{"compound": "GaPO4", "space_group": "F-43m", "method": "PBE", "volumetric mass density [g/cm^3]": 2.37, "ΔE vs. competing phases [meV/atom]": 76, "crystal binding energy relative to isolated atoms [eV atom⁻¹]": 5.13, "measured": "GaPO4 (trigonal, P3121): density 3.567 g/cm³"}
{"compound": "BaNbO6Os", "space_group": "P312, #149", "method": "HSE06", "theoretical minimum direct energy gap [eV]": 2.74}
{"compound": "Li3Ni2O6Ru", "space_group": "C2/m, #12", "method": "r2SCAN+U", "ΔE_f [eV atom⁻¹]": -1.7}
{"compound": "Rh2SnV", "space_group": "Fm-3m, #225", "method": "r2SCAN", "maximum magnetic moment on an individual atom [μB]": 1.87, "magnetisation μ_0M [T]": 0.56, "absolute spin polarisation at the Fermi level [%]": 59, "ferromagnetic stabilization energy relative to the lowest competing magnetic order [meV per magnetic atom]": 72}
{"compound": "Ga2Hg2Sm", "space_group": "I4/mmm, #139", "method": "a learned potential, which relaxed it where DFT didn't", "volume after relaxation with a machine-learning potential only [A^3/atom]": 21.20, "formation energy of the structure optimised solely with a machine-learnt potential [eV atom⁻¹]": -0.464, "ΔE_hull from MLFF-only structural relaxation [meV/atom]": 14}
{"compound": "NbSe2Cl2", "space_group": "P-1", "method": "r2SCAN+rVV10", "net spin moment [Bohr magnetons per atom]": 0.0}
{"compound": "Suzuki-type Cl8FeNa6", "method": "r2SCAN+rVV10", "volumetric mass density [g/cm^3]": 2.36, "ΔE vs. competing phases [meV/atom]": 4, "crystal binding energy relative to isolated atoms [eV atom⁻¹]": 3.42}
{"compound": "CsLi3S2", "space_group": "C2/m, #12", "method": "r2SCAN", "ΔE_f [eV atom⁻¹]": -1.4}